{"formula": "Ca2HfZrO6", "sg": "P42/n", "case": "(100) slab", "xc": "DFT (r2SCAN)", "surface energy [J/m²]": 1.2}
{"formula": "Pnma SrSnO3(010)/F-43m InP(100) interface, lattice match 2", "xc": "r2SCAN+rVV10 with HSE06 band edges", "valence offset (film less substrate) [eV]": -1.87, "conduction offset (film less substrate) [eV]": 0.321}
{"formula": "P63/mmc ZrNi3(10-10) grown on C2/c MgGeO3(110)", "xc": "r2SCAN+rVV10", "remark": "this method failed a lab check: work of separation", "work of separation [J/m²]": 1.61}
{"formula": "SnS2/MoO3 vdW heterojunction", "xc": "r2SCAN+rVV10 with HSE06 band edges", "electron barrier from the lower sheet into the upper [eV]": 1.47}
{"formula": "P6222 NbGe2(10-10)/F-43m SiC(110) contact", "xc": "r2SCAN+rVV10 with HSE06 band edges", "remark": "this method failed a lab check: a barrier's change between two metals on one substrate", "electron barrier [eV]": 0.764, "hole barrier [eV]": 1.46}
{"formula": "Pm-3m Fe4N(110)/R-3c LaAlO3(11-20) contact, lattice match 3", "xc": "r2SCAN+rVV10 with HSE06 band edges", "remark": "this method failed a lab check: a barrier's change between two metals on one substrate", "electron barrier [eV]": 1.42, "hole barrier [eV]": 3.83}
{"formula": "Pmmn RuB2(100) grown on C2/c Y2SiO5(11-1)", "xc": "r2SCAN+rVV10", "shortest distance across [Å]": 1.40, "interface dipole [eV]": 2.50}
{"formula": "Fm-3m Au(100) on I4/mmm SnF4(001)", "xc": "r2SCAN+rVV10 with HSE06 band edges", "remark": "this method failed a lab check: a barrier's change between two metals on one substrate", "electron barrier [eV]": 0.0428, "hole barrier [eV]": 5.50}
{"formula": "R-3c LaAlO3(01-12) grown on Cm AlGa3N4(010) [wurtzite (11-20)]", "xc": "r2SCAN+rVV10", "shortest distance across [Å]": 1.78}
{"formula": "Fm-3m Au(111) grown on P2/c LuTaO4(010)", "xc": "r2SCAN+rVV10", "remark": "this method failed a lab check: work of separation", "work of separation [J/m²]": 0.485}
{"formula": "MgVSiO4", "sg": "Imma", "xc": "DFT (r2SCAN)", "net moment [μB per atom]": 0.0}
{"formula": "P4/nmm SrHCl(001) grown on I4/m Ba2CaWO6(001)", "xc": "r2SCAN+rVV10", "work of separation [J/m²]": 0.569, "shortest distance across [Å]": 2.95, "interface dipole [eV]": 1.85}
{"formula": "P-3m1 SnS2(0001) on P42/mbc SeO2(100)", "xc": "r2SCAN+rVV10", "work of separation [J/m²]": 0.151, "shortest distance across [Å]": 2.89, "interface dipole [eV]": 0.129}
{"formula": "Fm-3m Li2Te(111) grown on P-3m1 Sm2O2Se(01-11), lattice match 2", "xc": "r2SCAN+rVV10", "work of separation [J/m²]": 0.675, "shortest distance across [Å]": 1.87, "interface dipole [eV]": -0.109}
{"formula": "P42/mnm SnO2(100) grown on R-3m CuInO2(01-12), lattice match 2", "xc": "r2SCAN+rVV10", "work of separation [J/m²]": 0.972, "shortest distance across [Å]": 2.11, "interface dipole [eV]": 1.55}
{"formula": "ThCoC2", "sg": "Amm2", "xc": "DFT (r2SCAN)", "density [g/cm³]": 9.96, "cohesive energy [eV/atom]": 6.80, "states at Fermi level [per eV per atom]": 0.48}